Computed values

| Compound | Space group | Case | Method | Remark | Result | observed |
|---|---|---|---|---|---|---|
| Ti3AlO6 | R3 | - | DFT-PBEsol | - | density 4.504 g/cm³; mean distance to the nearest neighbour 1.937 Å; lattice constant a 4.991 Å; lattice constant c 13.66 Å; mean distance from Al to its 6 nearest neighbours 1.919 Å; mean distance from Ti to its 6 nearest neighbours 2.035 Å | - |
| TiSiC2 | P-4m2 | - | DFT-PBEsol | - | calculated band gap 0.36 eV | - |
| anti-CdI2-type Ti2O | P-3m1 | - | DFT-PBE | - | density of states within about 0.2 eV of the Fermi level 0.372 states/eV per atom | - |
| Al2SbAs | P-4m2 | - | PBE+D3(BJ) | - | shear modulus (Hill average) 33.46 GPa; Young's modulus (Hill average) 84.75 GPa; energy of mixing from AlAs and AlSb in the F-43m structure 32.94 meV/atom; Poisson's ratio (Hill average) 0.267; longitudinal speed of sound in a polycrystal 5.143 km/s; transverse speed of sound in a polycrystal 2.901 km/s | - |
| HfZrC2 | P4/mmm | (110) surface, 4.6 Å film | DFT-PBEsol | doubtful | work function 3.09 eV | - |
| (11-20) Hg2SSe surface | P3m1 | slab thickness = 4.3 Å | PBE+D4 | - | calculated band gap 1.50 eV | - |
| HfZrO4 (hafnium zirconium oxide) | P21 | (001) surface, slab thickness = 15.6 Å | DFT-PBEsol | - | electron affinity 1.50 eV | - |
| LuAl3O6 | R3 | Ge substituting for Al (site 1 of 3), 1 in 12 | PBE+D3(BJ) | - | calculated widest gap near the Fermi level 2.498 eV; calculated gap between filled and empty levels 0.479 eV | - |
| SnGeS4 | - | 2D slab | PBE+D3(BJ) | - | electron affinity 5.47 eV | - |
| Al3PAs2 | Imm2 | neutral Al monovacancy (next to 2 As and 2 P), 30-atom cell, μ_i = μ_i(pure element) | DFT-PBE | - | defect formation energy 4.57 eV | - |
| TaSnS2 (tantalum tin sulfide) | P63/mmc | I-for-S substitution, on 1 of 16 sublattice sites | DFT-r2SCAN | - | lattice constant a 3.337 Å; lattice constant c 17.93 Å; mean distance from the doped site to its 3 nearest neighbours 2.784 Å; change in volume per atom 2.598 % | - |
| NbTaAsP | Imm2 | - | DFT-PBE | doubtful: it includes the strain energy of another functional's geometry | energy of formation -0.78 eV/atom | - |
| Ga2AlP2As | P3m1 | (11-20) surface, 5.9 Å film | PBE+D3 | doubtful: it includes the strain energy of another functional's geometry | surface energy 0.98 J/m2 | - |
| TiN (titanium nitride) | - | (001) surface, slab thickness = 4.2 Å | DFT-PBE | - | density of states within about 0.2 eV of the Fermi level 0.558 states/eV per atom | - |
| IrGe | Pnma | (001) surface, 12.5 Å film | r²SCAN+rVV10 | doubtful: it includes the strain energy of another functional's geometry | surface energy 1.92 J/m2 | - |
| SnCs2I6 double perovskite | - | - | DFT-PBE | - | energy of formation -1.05 eV/atom | - |
| GaBSb2 | R3m | (11-20) surface, 6.0 Å film | DFT-PBEsol | - | surface energy 0.47 J/m2 | - |
| InGaAl2N4 (indium gallium aluminum nitride) | Cm | (010) surface, slab thickness = 4.8 Å | DFT-PBEsol | - | electron affinity 4.29 eV | - |
| MgO (magnesium oxide) | - | (001) surface, slab thickness = 8.4 Å | HSE03 | - | ionization energy 6.19 eV | MgO (Fm-3m): ionisation energy = 9.1 eV (UPS) |
| ScTaB2 (scandium tantalum boride) | Pmn21 | (100) surface, slab thickness = 7.8 Å | DFT-PBEsol | - | density of states within about 0.2 eV of the Fermi level 0.437 states/eV per atom | - |
| Ti2NbAl3 | P-3m1 | (10-10) surface, 15.6 Å film | DFT-PBE | - | work function 4.04 eV | - |
| ZrO2 (zirconium oxide) | P42/nmc | (100) surface, slab thickness = 7.2 Å | DFT-PBE | - | electron affinity 2.57 eV | ZrO2 (phase not stated): electron affinity = 2.4 eV |
| MoTaS2Se2 | P-6m2 | neutral Mo monovacancy, 24-atom cell, μ_i = μ_i(pure element) | DFT (LDA) | doubtful: it includes the strain energy of another functional's geometry | defect formation energy 5.41 eV | - |
| Ga2Al2SbAs3 | Amm2 | neutral As-on-Sb antisite, 48-atom cell | PBE0@PBE | - | calculated widest gap near the Fermi level 1.879 eV; calculated gap between filled and empty levels 1.879 eV | - |